Relaxed structures from a DFT study of a Si dangling bond (backed by two N and one O) near the interface of Si4O5N2 on Si(001)

They can include metastable forms and reference structures, such as a clean host or a free molecule. Learned potentials proposed many of the starting structures, and made any amorphous part.

A reaction's end (ClH7N22O55Si154), relaxed in r2SCAN:
239
Lattice="11.5491 0 0 0 11.5491 0 -0.5436 -0.5228 28.8671" pbc="T T T"
O 10.908 7.296 0.157
O 3.304 11.327 0.335
O 0.397 11.352 0.3
Si 10.302 11.418 0.498
Si 9.29 3.839 0.566
O 5.139 6.026 0.594
Si 4.946 11.261 0.645
Si 2.184 3.555 0.656
Si 4.562 7.535 0.67
Si 5.179 3.279 0.826
Si 9.47 7.449 1.01
Si 2.264 7.588 1.025
Si 1.844 11.353 1.127
Si 9.559 1.789 1.81
O 5.552 8.071 1.849
Si 5.466 5.232 2.035
Si 1.789 5.523 2.025
Si 9.553 9.582 1.962
Si 5.484 1.464 2.146
Si 1.835 1.829 2.238
Si 9.381 5.513 2.225
Si 5.537 9.664 2.294
Si 1.817 9.426 2.385
Si 7.585 1.724 3.266
Si 11.35 1.861 3.413
Si 7.39 5.603 3.412
Si 11.402 5.559 3.429
Si 7.62 9.654 3.393
Si 3.649 5.561 3.506
Si 11.337 9.459 3.517
Si 3.695 1.728 3.637
Si 3.69 9.57 3.743
Si 7.5 3.653 4.736
Si 7.501 7.609 4.702
Si 7.586 -0.063 4.82
Si 11.356 7.5 4.811
Si 11.363 11.452 4.784
Si 3.702 3.691 4.918
Si 11.379 3.705 4.861
Si 3.702 7.515 4.872
Si 3.646 11.451 5.054
Si 9.409 7.535 6.136
Si 9.479 -0.101 6.195
Si 1.749 3.688 6.235
Si 5.648 3.677 6.217
Si 9.417 3.705 6.165
Si 1.739 7.538 6.182
Si 5.645 7.559 6.183
Si 5.663 11.432 6.224
Si 1.671 -0.109 6.25
Si 9.425 5.635 7.541
Si 1.716 9.479 7.529
Si 9.45 9.483 7.509
Si 1.733 1.786 7.606
Si 5.634 1.774 7.597
Si 9.46 1.799 7.572
Si 1.752 5.635 7.573
Si 5.655 5.632 7.553
Si 5.625 9.486 7.551
Si 3.685 1.762 8.919
Si 7.545 1.77 8.949
Si 3.703 5.641 8.913
Si 7.541 5.638 8.949
Si 11.364 5.642 8.92
Si 3.655 9.503 8.866
Si 7.546 9.496 8.91
Si 11.367 9.492 8.897
Si 11.377 1.788 8.95
Si -0.159 -0.152 10.301
Si 3.667 -0.16 10.279
Si 7.536 -0.152 10.321
Si -0.155 3.705 10.281
Si 3.69 3.686 10.26
Si 7.535 3.696 10.282
Si -0.159 7.597 10.267
Si 3.669 7.605 10.25
Si 7.543 7.59 10.28
Si 1.779 3.672 11.639
Si 5.603 3.699 11.626
Si 9.467 3.658 11.606
Si 9.48 7.618 11.622
Si 5.591 7.67 11.605
Si 1.773 -0.161 11.684
Si 5.571 -0.149 11.656
Si 9.478 -0.144 11.672
Si 1.76 7.572 11.655
Si 9.529 5.625 12.832
Si 5.542 5.708 12.847
Si 5.571 1.771 13.01
Si 9.471 1.776 13.038
Si 1.771 5.603 12.968
Si 1.754 1.764 13.059
Si 1.815 9.475 13.081
Si 5.621 9.535 13.103
Si 9.475 9.508 13.065
Si 7.55 5.774 13.993
Si 7.506 1.747 14.349
Si -0.184 5.469 14.276
Si 3.702 5.697 14.324
Si -0.174 1.713 14.447
Si 3.683 1.832 14.433
Si -0.136 9.419 14.408
Si 3.723 9.473 14.529
Si 7.574 9.653 14.483
Si 7.354 3.874 15.262
Si 7.567 7.56 15.505
Si -0.091 7.386 15.586
Si -0.184 -0.241 15.817
Si 3.742 -0.081 15.808
Si -0.235 3.623 15.836
Si 3.623 3.822 15.755
Si 3.715 7.499 15.896
Si 7.649 0.021 16.022
Si 9.092 3.866 16.725
Si 5.648 4.463 16.778
Si 5.81 6.819 16.831
Si 9.483 7.096 16.77
Si 1.752 0.173 17.02
H 1.728 1.672 17.04
Si 1.695 6.903 17.044
Si 1.72 4.387 17.087
Si 5.618 0.035 17.263
N 9.295 5.435 17.39
Si 9.668 -0.064 17.487
O 8.332 2.771 17.763
O 5.496 10.19 18.178
O 6.099 4.007 18.331
O 6.499 7.066 18.306
N 5.655 1.408 18.396
N 9.746 7.624 18.426
O 1.393 7.751 18.405
O 10.234 1.09 18.54
O 9.387 10.219 18.477
Si 6.929 2.631 18.592
O 1.988 3.702 18.565
Si 9.707 5.986 18.934
Si 1.848 -0.081 19.348
O 3.462 8.738 19.266
Si 9.356 8.916 19.443
Si 4.467 9.985 19.427
N 3.583 -0.079 19.547
O 11.113 5.386 19.459
Si 4.545 1.349 19.762
Si 7.157 6.992 19.766
N 1.045 1.463 19.943
Si 1.942 8.35 19.858
Si 10.869 1.31 20.037
Si 1.911 3.012 20.035
O 7.434 2.295 20.086
N 8.478 5.882 20.104
N 7.767 8.588 20.07
N 1.197 9.984 20.059
N 3.478 2.516 20.575
O 1.327 7.009 20.744
O 7.531 -0.348 20.78
Si 0.413 5.643 20.827
Cl 5.54 6.313 20.828
O 10.35 9.03 20.768
O 5.363 9.675 20.768
O 10.601 -0.011 20.92
O 10.151 2.498 20.891
O 1.281 4.231 20.995
Si 6.973 9.709 21.067
Si 7.058 1.157 21.203
Si -0.099 10.187 21.168
N 5.379 1.157 21.313
H 3.887 8.714 21.636
Si 8.971 5.622 21.729
O 2.92 8.626 21.666
N 10.702 5.83 22.032
H 2.934 0.47 22.065
Si 3.888 1.584 22.055
Si 9.243 2.658 22.25
O 8.578 4.131 22.223
O 8.011 1.605 22.43
O 8.054 6.691 22.546
H 2.702 8.166 22.491
O 7.249 9.27 22.615
O 0.515 10.346 22.679
Si 7.205 7.814 23.333
O 5.607 7.466 23.428
O 3.947 2.018 23.63
O 10.161 2.454 23.558
Si 10.928 6.155 23.709
H 1.195 4.699 23.755
O 10.779 7.746 24.05
Si 0.993 10.884 24.155
H 7.044 4.386 24.345
N 0.842 5.473 24.304
O 2.505 -0.083 24.368
O 3.205 8.085 24.371
O 9.618 5.537 24.465
O 0.046 0.555 24.616
Si 4.694 7.516 24.754
Si 3.573 1.028 24.907
Si 10.479 1.671 24.931
N 7.818 7.752 24.932
N 0.859 9.48 25.131
N 7.081 4.961 25.176
Si 8.362 6.086 25.33
Si 10.88 8.75 25.328
O 4.903 0.26 25.426
O 4.573 6.031 25.417
O 9.771 9.916 25.422
O 9.202 0.927 25.596
Si 2.164 8.507 25.585
N 5.361 8.633 25.862
O 11.006 2.784 25.968
Si 1.327 5.544 25.964
N 7.263 10.557 26.033
O 3.022 1.948 26.12
Si 7.049 8.837 26.053
Si 5.717 5.142 26.191
O 1.793 7.07 26.233
Si 8.893 11.022 26.24
O 2.455 4.46 26.385
Si 5.922 -0.076 26.661
O 10.859 7.903 26.7
O 2.94 9.385 26.681
N 5.081 3.669 26.8
Si 3.386 3.281 27.009
N -0.014 5.249 27.008
N 8.85 6.15 26.953
Si 4.436 9.119 27.208
O 6.486 1.305 27.298
Si -0.409 3.608 27.344
O 6.28 6.038 27.434
Si 10.442 6.506 27.423
O 7.45 8.383 27.566
O 9.23 11.014 27.83
Si 6.065 2.752 27.935
N 5.091 10.555 27.898
Si 7.615 6.795 27.965
O 0.703 2.828 28.207
O 4.359 7.899 28.243
O 9.863 3.58 28.298
O 7.411 3.454 28.492
H 1.204 7.311 28.535
N 3.175 2.981 28.725

A reaction's end (ClH7N22O55Si154), relaxed in r2SCAN:
239
Lattice="11.5491 0 0 0 11.5491 0 -0.5436 -0.5228 28.8671" pbc="T T T"
O 10.949 7.292 0.178
O 0.41 11.337 0.303
O 3.319 11.302 0.326
Si 10.317 11.418 0.504
Si 2.224 3.537 0.613
Si 9.317 3.84 0.558
O 5.149 6.009 0.583
Si 4.961 11.233 0.638
Si 4.577 7.521 0.652
Si 5.206 3.269 0.79
Si 9.501 7.435 1.018
Si 2.279 7.579 1.012
Si 1.861 11.338 1.121
Si 9.574 1.789 1.809
O 5.568 8.056 1.831
Si 5.47 5.215 2.024
Si 1.804 5.505 1.999
Si 9.558 9.575 1.958
Si 5.494 1.456 2.123
Si 1.852 1.824 2.215
Si 9.382 5.501 2.231
Si 5.539 9.644 2.293
Si 1.822 9.411 2.378
Si 7.589 1.719 3.256
Si 11.367 1.859 3.402
Si 11.414 5.545 3.417
Si 7.387 5.597 3.409
Si 7.621 9.643 3.39
Si 3.649 5.548 3.495
Si 11.341 9.451 3.512
Si 3.705 1.721 3.62
Si 3.69 9.552 3.741
Si 7.494 3.646 4.731
Si 7.494 7.601 4.702
Si 7.581 -0.068 4.812
Si 11.353 7.489 4.803
Si 11.363 11.447 4.776
Si 3.696 3.68 4.91
Si 11.38 3.698 4.856
Si 3.693 7.499 4.871
Si 3.639 11.443 5.041
Si 9.404 7.526 6.132
Si 1.664 -0.113 6.246
Si 9.474 -0.105 6.186
Si 1.743 3.681 6.236
Si 5.638 3.672 6.213
Si 9.412 3.699 6.159
Si 1.728 7.529 6.183
Si 5.634 7.551 6.182
Si 5.652 11.427 6.214
Si 9.41 5.627 7.541
Si 1.697 9.476 7.527
Si 5.604 9.483 7.544
Si 9.435 9.479 7.502
Si 1.713 1.78 7.609
Si 5.613 1.767 7.59
Si 9.445 1.794 7.567
Si 1.733 5.627 7.578
Si 5.638 5.625 7.553
Si 3.665 1.757 8.919
Si 7.524 1.764 8.939
Si 3.684 5.637 8.917
Si 11.343 5.634 8.93
Si 3.634 9.503 8.864
Si 7.524 9.495 8.9
Si 11.346 9.49 8.899
Si 11.354 1.783 8.957
Si 7.523 5.633 8.95
Si 3.64 7.607 10.249
Si -0.192 -0.156 10.311
Si 3.638 -0.163 10.281
Si 7.504 -0.154 10.314
Si -0.19 3.697 10.298
Si 3.663 3.681 10.261
Si 7.505 3.684 10.277
Si -0.19 7.596 10.271
Si 7.513 7.593 10.274
Si 9.419 3.646 11.62
Si 1.752 3.664 11.646
Si 5.575 3.689 11.626
Si 9.441 7.627 11.624
Si 5.561 7.676 11.603
Si 1.743 -0.161 11.691
Si 5.543 -0.149 11.658
Si 9.434 -0.144 11.678
Si 1.73 7.574 11.656
Si 9.452 5.629 12.824
Si 5.502 5.707 12.832
Si 5.536 1.766 13.02
Si 1.728 5.602 12.964
Si 1.727 1.76 13.074
Si 9.417 1.762 13.064
Si 1.779 9.476 13.089
Si 5.59 9.539 13.108
Si 9.425 9.514 13.079
Si 7.482 5.782 14.015
Si -0.254 5.469 14.238
Si 3.669 5.681 14.309
Si 7.448 1.732 14.389
Si -0.18 9.446 14.411
Si -0.21 1.711 14.451
Si 3.656 1.815 14.457
Si 3.692 9.483 14.534
Si 7.526 9.654 14.515
Si 7.28 3.877 15.271
Si -0.175 7.388 15.536
Si 7.484 7.561 15.55
Si -0.194 -0.225 15.848
Si 11.23 3.64 15.805
Si 3.572 3.821 15.756
Si 3.732 -0.094 15.854
Si 3.695 7.492 15.864
Si 7.578 0.002 16.083
Si 9.014 3.872 16.733
Si 5.587 4.452 16.807
Si 9.417 7.1 16.763
Si 5.746 6.807 16.913
Si 1.643 6.911 16.922
H 1.726 1.689 17.05
Si 1.629 4.404 17.027
Si 1.749 0.192 17.066
Si 5.552 -0.023 17.396
N 9.219 5.444 17.415
Si 9.64 -0.01 17.486
O 8.246 2.747 17.726
O 1.353 7.888 18.224
O 5.319 10.143 18.32
O 6.027 3.971 18.351
N 9.635 7.666 18.417
O 10.22 1.145 18.532
N 5.61 1.345 18.503
O 1.806 3.737 18.508
O 6.312 7.01 18.465
O 9.376 10.279 18.491
Si 6.868 2.596 18.615
Si 9.627 6.031 18.941
Si 1.834 -0.02 19.414
Si 9.315 8.978 19.439
O 11.065 5.514 19.452
O 3.382 8.691 19.629
Si 1.768 8.413 19.691
Si 4.386 9.973 19.665
N 3.524 -0.086 19.791
Si 7.151 7.12 19.82
Si 4.483 1.363 19.921
Si 10.848 1.349 20.036
N 1.023 1.506 19.971
Si 1.873 3.085 19.995
O 7.485 2.363 20.081
N 8.416 5.956 20.145
N 7.723 8.706 20.088
N 1.129 10.016 20.054
N 3.457 2.649 20.435
O 1.325 7.138 20.67
O 7.434 -0.216 20.844
Si 0.41 5.746 20.796
O 10.309 9.05 20.764
O 10.551 0.02 20.905
O 10.164 2.548 20.886
O 1.267 4.344 20.927
O 5.827 6.732 20.902
O 5.367 9.684 20.935
H 5.71 5.751 21.134
Si 6.973 9.828 21.149
Si -0.157 10.22 21.18
Si 7.011 1.321 21.257
N 5.351 1.467 21.39
Si 9.022 5.696 21.747
H 5.612 7.185 21.781
N 10.742 5.943 22.021
Si 4.151 2.671 22.135
O 8.696 4.206 22.243
Si 9.29 2.707 22.265
Cl 5.63 4.276 22.354
O 8.023 1.714 22.459
H 3.058 3.587 22.601
O 8.103 6.767 22.554
O 7.378 9.359 22.667
O 0.473 10.38 22.671
O 5.705 7.522 23.345
Si 7.331 7.907 23.381
O 10.225 2.445 23.547
O 4.142 1.848 23.589
H 1.345 4.81 23.676
Si 10.983 6.188 23.714
O 10.803 7.768 24.081
Si 1.021 10.896 24.139
O 2.536 -0.086 24.238
H 7.114 4.399 24.345
N 0.877 5.472 24.287
O 3.277 8.099 24.319
O 9.673 5.556 24.456
O 0.089 0.558 24.66
Si 4.75 7.531 24.695
Si 3.648 0.973 24.823
Si 10.511 1.675 24.935
N 7.882 7.763 24.971
N 0.914 9.485 25.107
N 7.167 4.947 25.194
O 4.668 6.033 25.331
Si 8.428 6.08 25.348
O 4.896 0.139 25.449
Si 10.941 8.769 25.356
Si 2.231 8.504 25.524
O 9.822 9.926 25.451
O 9.222 0.928 25.58
N 5.417 8.609 25.843
Si 1.382 5.542 25.939
O 3.088 1.915 26.047
O 10.985 2.807 25.974
Si 7.092 8.835 26.089
N 7.302 10.546 26.05
Si 5.773 5.139 26.161
O 1.862 7.069 26.191
Si 8.925 11.032 26.246
O 2.502 4.445 26.344
O 2.99 9.382 26.637
Si 5.938 -0.108 26.665
O 10.928 7.924 26.732
N 5.123 3.668 26.767
Si 3.428 3.243 26.942
N 0.043 5.264 26.999
N 8.912 6.163 26.966
Si 4.47 9.092 27.185
O 6.486 1.288 27.28
Si -0.377 3.627 27.342
O 6.322 6.027 27.421
Si 10.505 6.521 27.439
O 7.476 8.372 27.6
O 9.25 11.044 27.839
Si 6.1 2.748 27.903
N 5.131 10.51 27.911
Si 7.654 6.779 27.972
O 0.737 2.813 28.17
O 4.371 7.865 28.211
O 9.93 3.635 28.346
O 7.466 3.426 28.442
H 1.236 7.309 28.518
N 3.21 2.954 28.673

A reaction's end (ClH7N22O55Si154), relaxed in r2SCAN:
239
Lattice="11.5491 0 0 0 11.5491 0 -0.5436 -0.5228 28.8671" pbc="T T T"
O 10.964 7.282 0.168
O 0.433 11.32 0.308
O 3.344 11.291 0.345
Si 10.339 11.396 0.504
Si 2.224 3.527 0.635
Si 9.334 3.818 0.562
O 5.183 5.991 0.599
Si 4.595 7.495 0.685
Si 4.982 11.212 0.671
Si 5.216 3.251 0.82
Si 9.521 7.418 1.016
Si 2.296 7.556 1.022
Si 1.881 11.322 1.131
Si 9.591 1.768 1.809
O 5.576 8.031 1.871
Si 5.497 5.197 2.043
Si 1.813 5.491 2.014
Si 9.577 9.557 1.959
Si 5.511 1.437 2.146
Si 1.864 1.806 2.226
Si 9.409 5.484 2.229
Si 5.555 9.622 2.32
Si 1.841 9.392 2.384
Si 7.611 1.704 3.263
Si 11.38 1.841 3.408
Si 11.429 5.531 3.428
Si 7.416 5.581 3.415
Si 7.644 9.627 3.397
Si 3.667 5.533 3.501
Si 11.359 9.434 3.514
Si 3.717 1.707 3.631
Si 3.703 9.536 3.755
Si 7.519 3.631 4.735
Si 7.518 7.585 4.706
Si 7.602 -0.084 4.815
Si 11.372 7.476 4.809
Si 11.381 11.431 4.777
Si 3.715 3.667 4.916
Si 11.398 3.681 4.86
Si 3.711 7.482 4.877
Si 3.655 11.43 5.048
Si 9.425 7.513 6.135
Si 1.762 3.668 6.236
Si 5.66 3.659 6.212
Si 9.433 3.685 6.162
Si 1.747 7.514 6.186
Si 5.655 7.536 6.181
Si 1.681 11.421 6.248
Si 5.672 11.413 6.213
Si 9.495 11.43 6.188
Si 9.432 5.614 7.54
Si 1.719 9.461 7.526
Si 5.626 9.469 7.54
Si 9.457 9.465 7.502
Si 1.736 1.766 7.604
Si 5.636 1.754 7.586
Si 9.467 1.78 7.566
Si 1.754 5.613 7.577
Si 5.66 5.612 7.551
Si 3.688 1.745 8.913
Si 7.545 1.752 8.933
Si 11.379 1.77 8.948
Si 3.706 5.624 8.913
Si 7.544 5.621 8.946
Si 11.365 5.621 8.925
Si 3.657 9.489 8.86
Si 7.545 9.484 8.895
Si 11.369 9.478 8.894
Si 3.665 7.594 10.245
Si -0.166 -0.166 10.3
Si 3.663 -0.173 10.274
Si 7.527 -0.165 10.306
Si -0.163 3.682 10.286
Si 3.685 3.667 10.255
Si 7.527 3.672 10.269
Si -0.165 7.583 10.263
Si 7.535 7.582 10.266
Si 5.568 -0.157 11.649
Si 9.447 3.629 11.6
Si 1.774 3.654 11.638
Si 5.598 3.678 11.618
Si 1.753 7.565 11.648
Si 9.466 7.616 11.609
Si 5.586 7.663 11.597
Si 1.768 -0.17 11.678
Si 9.46 -0.152 11.661
Si 9.488 5.612 12.794
Si 5.532 5.693 12.825
Si 5.561 1.757 13.013
Si 9.44 1.751 13.048
Si 1.755 5.594 12.954
Si 1.746 1.749 13.063
Si 1.803 9.47 13.075
Si 5.614 9.53 13.094
Si 9.454 9.508 13.055
Si 7.527 5.752 13.986
Si -0.231 5.464 14.221
Si 3.696 5.679 14.299
Si -0.194 1.699 14.437
Si 7.477 1.723 14.379
Si 3.675 1.812 14.44
Si -0.158 9.441 14.393
Si 3.715 9.477 14.516
Si 7.559 9.645 14.484
Si 7.317 3.864 15.271
Si -0.151 7.387 15.514
Si 7.538 7.544 15.49
Si 3.595 3.816 15.741
Si -0.189 -0.236 15.836
Si 3.744 -0.097 15.83
Si 11.249 3.633 15.78
Si 3.722 7.494 15.853
Si 7.607 -0.015 16.061
Si 9.05 3.873 16.74
Si 5.61 4.45 16.785
Si 5.799 6.807 16.843
Si 9.452 7.107 16.758
Si 1.665 6.911 16.901
Si 1.756 0.189 17.037
H 1.738 1.687 17.023
Si 1.642 4.412 16.988
Si 5.578 -0.035 17.349
N 9.283 5.447 17.399
Si 9.652 -0.034 17.495
O 8.297 2.768 17.773
O 1.352 7.859 18.218
O 6.052 3.971 18.327
O 6.509 7.069 18.311
O 5.337 10.142 18.278
N 9.697 7.668 18.41
O 10.232 1.12 18.54
N 5.648 1.344 18.453
O 1.778 3.759 18.475
O 9.363 10.268 18.506
Si 6.892 2.603 18.607
Si 9.697 6.031 18.929
Si 1.834 -0.017 19.38
O 11.131 5.498 19.443
Si 9.321 8.956 19.45
O 3.381 8.711 19.567
Si 4.393 9.982 19.616
N 3.532 -0.065 19.715
Si 1.778 8.408 19.674
Si 4.493 1.387 19.813
Si 7.169 7.044 19.772
N 1.035 1.518 19.947
Si 1.907 3.084 19.942
Si 10.86 1.347 20.042
N 1.141 10.017 20.035
O 7.406 2.341 20.112
N 8.485 5.928 20.117
N 7.734 8.649 20.092
N 3.518 2.695 20.327
O 1.344 7.139 20.676
Si 0.45 5.729 20.801
Cl 5.506 6.404 20.824
O 10.325 9.055 20.773
O 7.443 -0.268 20.861
O 10.587 0.026 20.931
O 10.132 2.531 20.888
O 1.339 4.334 20.933
O 5.352 9.715 20.893
Si 6.955 9.762 21.138
Si -0.129 10.216 21.181
Si 6.981 1.25 21.265
N 5.297 1.358 21.377
H 4.51 4.519 21.665
Si 9.022 5.668 21.732
N 10.757 5.883 22.021
Si 3.958 2.187 22.146
O 8.627 4.184 22.237
H 2.563 1.706 22.312
Si 9.245 2.69 22.26
O 4.235 3.978 22.429
O 7.969 1.698 22.469
O 8.116 6.742 22.539
O 7.316 9.306 22.665
O 0.538 10.372 22.664
H 4.638 4.282 23.256
O 5.697 7.44 23.442
Si 7.275 7.84 23.36
O 10.181 2.439 23.549
Si 10.992 6.162 23.71
O 4.313 1.968 23.785
H 1.153 4.601 23.776
O 10.864 7.744 24.077
Si 1.067 10.906 24.133
O 2.582 -0.044 24.256
N 0.891 5.437 24.287
O 9.674 5.537 24.447
O 3.291 8.092 24.361
H 7.242 4.217 24.48
O 0.112 0.567 24.621
Si 4.756 7.506 24.744
Si 3.696 0.977 24.909
Si 10.522 1.663 24.924
N 7.892 7.74 24.954
N 0.942 9.5 25.118
N 7.151 4.942 25.176
Si 8.43 6.077 25.333
Si 10.97 8.761 25.345
O 4.645 5.986 25.368
O 9.845 9.912 25.432
O 4.913 0.096 25.509
O 9.248 0.908 25.588
Si 2.244 8.502 25.552
Si 1.387 5.524 25.945
N 5.43 8.578 25.893
O 11.018 2.795 25.958
O 3.095 1.886 26.129
Si 7.112 8.807 26.084
N 7.325 10.522 26.062
Si 5.78 5.116 26.188
O 1.846 7.056 26.184
Si 8.95 11.006 26.245
O 2.51 4.421 26.35
Si 5.975 -0.141 26.71
O 10.936 7.912 26.721
O 3.001 9.355 26.687
N 5.136 3.644 26.792
Si 3.435 3.237 26.989
N 0.054 5.243 27.009
N 8.925 6.137 26.954
Si 4.49 9.072 27.226
O 6.514 1.265 27.311
Si -0.363 3.604 27.34
O 6.338 6.021 27.425
Si 10.515 6.507 27.429
O 7.519 8.354 27.595
O 9.283 11.017 27.835
Si 6.11 2.721 27.933
Si 7.68 6.762 27.969
N 5.163 10.484 27.953
O 0.752 2.801 28.179
O 9.927 3.587 28.322
O 4.391 7.847 28.253
O 7.467 3.419 28.467
H 1.263 7.283 28.523
N 3.218 2.961 28.713

A reaction's end (ClH7N22O55Si154), relaxed in r2SCAN:
239
Lattice="11.5491 0 0 0 11.5491 0 -0.5436 -0.5228 28.8671" pbc="T T T"
O 10.926 7.319 0.157
O 3.313 11.327 0.341
O 0.404 11.351 0.305
Si 10.31 11.424 0.505
Si 9.308 3.844 0.567
O 5.137 6.028 0.592
Si 4.956 11.263 0.644
Si 2.2 3.556 0.653
Si 4.566 7.541 0.662
Si 5.196 3.282 0.829
Si 9.489 7.457 1.013
Si 2.269 7.59 1.025
Si 1.852 11.353 1.129
Si 9.568 1.793 1.814
O 5.558 8.07 1.844
Si 5.474 5.238 2.032
Si 1.797 5.523 2.022
Si 9.561 9.586 1.966
Si 5.492 1.464 2.147
Si 1.842 1.83 2.236
Si 9.394 5.517 2.224
Si 5.543 9.662 2.292
Si 1.822 9.425 2.386
Si 7.592 1.722 3.265
Si 11.358 1.86 3.413
Si 7.398 5.605 3.406
Si 11.412 5.556 3.429
Si 7.624 9.651 3.392
Si 3.655 5.559 3.504
Si 11.343 9.457 3.518
Si 3.701 1.726 3.634
Si 3.696 9.565 3.741
Si 7.503 3.653 4.729
Si 7.505 7.606 4.7
Si 7.588 -0.067 4.817
Si 11.36 7.497 4.81
Si 11.367 11.449 4.783
Si 3.704 3.688 4.914
Si 11.383 3.702 4.86
Si 3.703 7.511 4.871
Si 3.647 11.447 5.05
Si 9.412 7.529 6.133
Si 9.482 -0.107 6.19
Si 1.752 3.682 6.233
Si 5.65 3.672 6.21
Si 9.418 3.7 6.159
Si 1.74 7.531 6.182
Si 5.646 7.552 6.179
Si 1.673 11.433 6.248
Si 5.663 11.425 6.218
Si 5.653 5.624 7.548
Si 9.423 5.627 7.537
Si 1.714 9.473 7.527
Si 5.623 9.479 7.545
Si 9.449 9.476 7.503
Si 1.731 1.778 7.602
Si 5.631 1.766 7.587
Si 9.459 1.792 7.564
Si 1.749 5.627 7.572
Si 3.683 1.751 8.911
Si 7.541 1.757 8.936
Si 11.374 1.776 8.944
Si 3.701 5.63 8.91
Si 7.538 5.626 8.944
Si 11.36 5.628 8.919
Si 3.653 9.494 8.862
Si 7.543 9.487 8.902
Si 11.364 9.483 8.893
Si 3.664 7.595 10.244
Si -0.167 -0.162 10.296
Si 3.663 -0.169 10.273
Si 7.529 -0.162 10.31
Si -0.164 3.688 10.28
Si 3.685 3.672 10.252
Si 7.527 3.677 10.269
Si -0.167 7.586 10.261
Si 7.537 7.58 10.271
Si 5.568 -0.16 11.649
Si 9.45 3.629 11.598
Si 1.774 3.653 11.632
Si 5.598 3.678 11.616
Si 1.752 7.559 11.645
Si 9.471 7.605 11.614
Si 5.587 7.659 11.596
Si 1.767 -0.172 11.675
Si 9.466 -0.155 11.665
Si 9.506 5.601 12.808
Si 5.539 5.69 12.826
Si 5.565 1.754 13.008
Si 9.449 1.753 13.045
Si 1.761 5.586 12.953
Si 1.745 1.747 13.056
Si 1.804 9.462 13.069
Si 5.616 9.524 13.094
Si 9.459 9.497 13.054
Si 7.538 5.75 13.985
Si -0.208 5.434 14.24
Si 3.701 5.672 14.296
Si -0.187 1.693 14.441
Si 7.485 1.72 14.37
Si 3.676 1.806 14.429
Si -0.151 9.415 14.391
Si 3.713 9.461 14.512
Si 7.563 9.635 14.482
Si 7.342 3.858 15.265
Si -0.127 7.359 15.522
Si 7.556 7.537 15.494
Si 3.616 3.804 15.732
Si -0.202 -0.256 15.819
Si 3.729 -0.107 15.812
Si -0.259 3.606 15.824
Si 3.731 7.479 15.857
Si 7.611 -0.018 16.048
Si 9.075 3.859 16.735
Si 5.63 4.443 16.774
Si 5.812 6.797 16.839
Si 9.474 7.087 16.758
Si 1.685 6.874 16.92
Si 1.737 0.163 17.018
H 1.718 1.661 17.028
Si 1.709 4.363 17.052
Si 5.571 -0.041 17.31
N 9.301 5.429 17.399
Si 9.65 -0.059 17.488
O 8.308 2.757 17.762
O 1.357 7.836 18.222
O 5.366 10.12 18.228
O 6.059 3.963 18.323
O 6.508 7.049 18.311
N 5.636 1.356 18.416
N 9.737 7.644 18.406
O 10.226 1.095 18.537
O 1.991 3.683 18.529
O 9.378 10.235 18.49
Si 6.904 2.599 18.59
Si 9.722 6.009 18.93
Si 1.83 -0.058 19.353
O 11.156 5.468 19.443
Si 9.34 8.926 19.441
N 3.547 -0.094 19.613
O 3.398 8.681 19.552
Si 4.415 9.95 19.559
Si 1.79 8.38 19.674
Si 4.531 1.33 19.787
Si 7.174 6.999 19.772
N 1.03 1.477 19.942
Si 10.851 1.316 20.038
Si 1.906 3.022 20.013
N 1.162 9.989 20.046
O 7.413 2.294 20.087
N 8.513 5.907 20.113
N 7.756 8.604 20.073
N 3.47 2.529 20.578
O 1.366 7.106 20.681
O 7.54 -0.331 20.81
Si 0.443 5.702 20.821
Cl 5.59 6.286 20.846
O 10.344 9.028 20.764
O 5.379 9.705 20.836
O 10.59 -0.005 20.924
O 10.139 2.507 20.886
O 1.312 4.286 20.937
Si 6.983 9.723 21.101
Si 7.049 1.17 21.223
Si -0.12 10.191 21.186
N 5.366 1.164 21.331
Si 9.017 5.659 21.739
H 3.305 5.011 21.987
N 10.752 5.887 22.031
H 2.903 0.506 22.085
Si 3.878 1.598 22.077
O 8.629 4.167 22.23
Si 9.251 2.678 22.26
H 3.311 6.505 22.299
O 7.996 1.652 22.439
O 8.096 6.717 22.555
O 7.303 9.284 22.637
O 3.175 5.642 22.703
O 0.542 10.363 22.668
O 5.651 7.464 23.441
Si 7.239 7.828 23.355
O 3.96 2.033 23.645
O 10.171 2.442 23.555
H 1.639 5.496 23.692
Si 10.957 6.198 23.731
O 10.727 7.801 24.009
Si 1.011 10.884 24.164
H 7.05 4.414 24.345
N 0.85 5.533 24.349
O 2.516 -0.067 24.376
O 3.228 8.095 24.373
O 9.66 5.553 24.482
O 0.051 0.546 24.62
Si 4.708 7.52 24.747
Si 3.582 1.043 24.923
Si 10.493 1.673 24.935
N 7.849 7.761 24.952
N 0.876 9.471 25.121
N 7.109 4.968 25.189
Si 8.389 6.093 25.341
Si 10.888 8.761 25.313
O 4.914 0.276 25.437
O 4.603 6.047 25.44
O 9.791 9.934 25.442
O 9.209 0.937 25.6
Si 2.196 8.509 25.584
N 5.38 8.639 25.863
O 11.013 2.784 25.973
Si 1.35 5.577 25.993
N 7.276 10.564 26.042
O 3.032 1.967 26.131
Si 7.064 8.843 26.066
Si 5.739 5.155 26.201
Si 8.903 11.035 26.249
O 1.867 7.089 26.298
O 2.478 4.491 26.424
Si 5.936 -0.069 26.668
O 10.884 7.888 26.671
O 2.958 9.425 26.667
N 5.102 3.678 26.808
Si 3.403 3.3 27.017
N 0 5.255 27.012
N 8.866 6.152 26.967
Si 4.447 9.131 27.199
O 6.505 1.31 27.306
Si -0.39 3.612 27.343
Si 10.458 6.511 27.423
O 6.3 6.037 27.458
O 7.466 8.39 27.581
O 9.235 11.032 27.842
Si 6.083 2.758 27.937
N 5.106 10.562 27.904
Si 7.633 6.802 27.974
O 0.723 2.829 28.203
O 4.358 7.915 28.243
O 9.888 3.584 28.309
O 7.43 3.457 28.494
H 1.205 7.319 28.541
N 3.193 2.982 28.733
